Computed values

* amorphous GaZnO_x (Ga/Zn = 2/1), O atom (bonded to 2 Ga and 1 Zn; 3.62 Å from the defect) at an O vacancy holding two H (charge +2; as one H on metal and a hydroxyl; the missing O was bonded to 2 Ga and 1 Zn; nearest metals Zn at 1.7 Å, Ga at 1.8 Å, Ga at 3.1 Å, Ga at 3.3 Å and Ga at 3.3 Å): HSE06 on r²SCAN geometries (remark: such values missed their lab check; a learned potential made the glass; includes a lasting rearrangement of the glass) oxygen-17 quadrupolar coupling C_Q 3.33 MHz